When the (001) surface of Au2Cu [I4/mmm] (5.7 Å film) is calculated with r2SCAN+rVV10 (remark: doubtful: it includes the strain energy of another functional's geometry), the surface formation energy is 1.12 J/m^2.
When the (1 0 0) facet of ordered Sn<sub>0.25</sub>Ge<sub>0.75</sub> [C2] (slab thickness 4.2 Å, H-passivated) is calculated with r2SCAN, the calculated E<sub>g</sub> is 1.95 eV.
We ran r2SCAN on the (11-20) facet of Nb<sub>2</sub>CSi [P6<sub>3</sub>/mmc] (6.4 Å thin film) and found that its mean NN distance is 2.229 Å, its film thickness measured between the outermost atomic centers is 4.723 Å and its minimum interatomic distance is 2.074 Å.
When an ultrathin sheet of Hf<sub>2</sub>PtS<sub>3</sub>Se<sub>3</sub> [Cm] (2 ML) is calculated with r2SCAN+D3(BJ) (remark: doubtful), the E<sub>vac</sub> − E<sub>VBM</sub> is 5.97 eV.
We ran r2SCAN+SOC on HfNi2Si2 [P4/nmm] and found that its near-Fermi-level density of states (DOS, window half-width ≈ 0.4 eV) is 0.421 states/eV per atom.
We ran r2SCAN+rVV10 on Pb substituting for In in YScInN3 [Pmmn] (1 in 8) and found that its energy of substitution is 2.46 eV.
When Al-site Si in ZrPt<sub>3</sub>Al<sub>2</sub> intermetallic [P6<sub>3</sub>/mmc] (1 out of 12) is calculated with r2SCAN, the energy of substitution is 0.98 eV.
When RhCo<sub>3</sub> intermetallic [Pm-3m] is calculated with r2SCAN, the near-Fermi-level density of states (DOS, window half-width ≈ 0.2 eV) is 0.783 states/eV per atom, the mean Fermi velocity ⟨v<sub>F</sub>⟩ is 4.335 10⁵ m/s, the spin polarization around the Fermi energy is -58.99 % and the maximum local spin moment is 2.093 μB.
Measurements on InP (F-43m) find a band gap of 1.35 eV (sphalerite, at Γ). We ran vdW-DF3-opt1 on indium phosphide (InP) and found that its calculated widest band gap in the vicinity of the Fermi level is 0.466 eV and its calculated E<sub>gap</sub> (HOMO-LUMO) is 0.466 eV.
When the (0 0 1) facet of ThPt<sub>2</sub> intermetallic [I4/mmm] (7.2 Å thin film) is calculated with PET-MAD-S 1.6 (machine-learned potential), the surface formation energy is 1.17 J/m^2.
We ran r2SCAN+SOC on the (0 1 0) facet of Ti<sub>3</sub>AuAl<sub>2</sub> intermetallic [Cmmm] (17.6 Å thin film) and found that its near-Fermi-level density of states (DOS, window half-width ≈ 0.2 eV) is 1.061 states/eV per atom.
When neutral interstitial Cu in RuCu<sub>3</sub>Al<sub>6</sub> intermetallic [P3m1] (40 atoms per supercell, pure elements as reference) is calculated with PBEsol, the formation energy E<sub>f</sub> is -0.44 eV.
When CdZn<sub>2</sub>HgTe<sub>4</sub> (cadmium zinc mercury telluride) [I-4] is calculated with r2SCAN, the incompressibility is 45 GPa.
We ran HSE06 on P-site Ge (next to 1 Ga and 3 In) in In<sub>5</sub>Ga<sub>2</sub>P<sub>2</sub>As<sub>5</sub> [Cm] (1 out of 6) and found that its energy of substitution is 1.86 eV.
We ran HSE06 on the (1 0 0) facet of BeZn<sub>3</sub>S<sub>4</sub> (beryllium zinc sulfide) [I-42m] (7.8 Å thin film) and found that its electron affinity (EA) is 4.88 eV.
We ran HSE06 on Cr substituting for Al in MnAl12 [Im-3] (1 in 24) (remark: doubtful: the cells may be in different spin or electronic states, so their differences needn't come from the stated change) and found that its near-Fermi-level density of states (DOS, window half-width ≈ 0.4 eV) is 0.361 states/eV per atom and its net spin magnetic moment per cell is 9.199 μB.
We ran LAK on the (0 0 1) facet of MgCuP (magnesium copper phosphide) [P4/nmm] (6.1 Å thin film) and found that its E<sub>vac</sub> − E<sub>VBM</sub> is 3.19 eV.
When In5GaPAs5 [Cm] is calculated with PBEsol, the heat of formation is -0.21 eV atom⁻¹.
When the (11-20) surface of Ga5N2P2Sb [R3m] (7.3 Å film) is calculated with r2SCAN+SOC, the electron affinity (EA) is 4.32 eV.
We ran HSE06 on a neutral Al-on-Sc antisite defect in Sc<sub>2</sub>Zn<sub>3</sub>Al intermetallic [P6<sub>3</sub>/mmc] (36 atoms per supercell, pure elements as reference) (remark: doubtful: it includes the strain energy of another functional's geometry) and found that its formation energy E<sub>f</sub> is 0.98 eV.
When Ti<sub>2</sub>MoC<sub>2</sub>N [Imm2] is calculated with r2SCAN, the near-Fermi-level density of states (DOS, window half-width ≈ 0.4 eV) is 0.357 states/eV per atom.
We ran LDA on Zr-site W in cubic zirconium vanadate [Pa-3] (1 out of 4) (remark: doubtful) and found that its net spin magnetic moment per cell is 0.498 μB and its maximum local spin moment is 0.145 μB.
When the (10-10) surface of LaVN2 [P3121] (11.2 Å film) is calculated with PBEsol, the E<sub>vac</sub> − E<sub>F</sub> is 3.26 eV.
When the (1 0 0) facet of Sr<sub>2</sub>HfTe<sub>4</sub> (strontium hafnium telluride) [Pbam] (8.2 Å thin film) is calculated with LDA, the E<sub>vac</sub> − E<sub>VBM</sub> is 4.78 eV.